Calculations on tetragonal SrPt$_{2}$Ge$_{2}$ (strontium platinum germanide) (No. 139) with r²SCAN yield a volume of 20.1 Å³/atom.